PBEsol+D3(BJ) predicts that 1T-stannic selenide [P-3m1] has a directionally averaged hole effective mass (harmonic mean) of 0.920 m_0. r2SCAN meta-GGA predicts that c-boron monoarsenide has a directionally averaged hole effective mass (harmonic mean) of 0.217 m_0. GGA-PBEsol gives HfSnS4 [Imma] a directionally averaged hole effective mass (harmonic mean) of 0.317 m_0. DFT-LDA gives ordered Sc0.5In0.5N [Pmmn] a directionally averaged hole effective mass (harmonic mean) of 0.571 m_0. r2SCAN meta-GGA gives MgCdHgTe3 [Imm2] a directionally averaged hole effective mass (harmonic mean) of 0.223 m_0. rSCAN predicts that a two-dimensional crystal of ordered W0.5Mo0.5Te2 [Pmma] (1 layer) has a directionally averaged hole effective mass (harmonic mean) of 0.530 m_0. PBE+D3(BJ) gives InGaSSe [R3m] a directionally averaged hole effective mass (harmonic mean) of 0.231 m_0. r2SCAN meta-GGA predicts that O1-nickel(IV) oxide [P-3m1] (remark: doubtful) has a directionally averaged hole effective mass (harmonic mean) of 3.488 m_0.